Calculated properties

Formula	Case	Functional	Remark	Result
chlorine-passivated Si$_{0.5}$Ge$_{0.5}$(100)-(2×1) surface with a single Cl on every dimer atom	reaction Ge2H6 → GeH2(GeH3)* + H*, 1.22 nm² cell	ωB97M-V//r2SCAN+rVV10	r2SCAN+rVV10 missed its lab check on barriers; a lower, reacted state exists; one random arrangement of the alloy	activation barrier (from the adsorbed state) 1.89 eV
Si(100)-(2×1), with one Cl on each dimer atom	etch step (*Si)2(*SiCl)CCl + HCl(g) → (*Si)(*SiCl)CHCl + *SiCl (HCl breaking the C-Si back bond; C in place of the reacting Si atom), 1.18 nm² cell	r2SCAN+rVV10	this method missed its lab check on barriers; a higher saddle may lie on the way	activation barrier (from the adsorbed state) 1.92 eV; transition-state energy (relative to the separated reactants) 1.75 eV; reverse barrier 1.99 eV; overall barrier (largest rise from any state to a later one) 1.92 eV
α-quartz SiO$_2$(0001) with a geminal silanol density of 9.7 nm⁻²	etch step (*O)2Si(OH)2 + H2O(g) + NH3(g) → (*O)Si(OH)3 + *OH + NH3(g) (H2O breaking the Si-O back bond, with NH3 as the proton's relay), 1.44 nm² cell	HSE06-D3(BJ)//r2SCAN+rVV10	r2SCAN+rVV10 missed its lab check on barriers	activation barrier (from the adsorbed state) 1.48 eV; transition-state energy (relative to the separated reactants) 0.36 eV; reverse barrier (from the adsorbed products) 0.14 eV
β-Si3N4(0001) with 6.0 NH2 and 6.0 NH per nm²	reaction N-SiCl3* + N2H4 → N-SiCl2(NHNH2)* + HCl (co-reactant's ligand exchange; following N-H* + SiCl4 → N-SiCl3* + HCl; the grafted Si is bonded to one NH of the surface), 1.50 nm² cell	ωB97M-V//r2SCAN+rVV10 with a CCSD(T) cluster correction	r2SCAN+rVV10 missed its lab check on barriers	activation barrier (from the adsorbed state) 0.77 eV; transition-state energy (relative to the separated reactants) 0.17 eV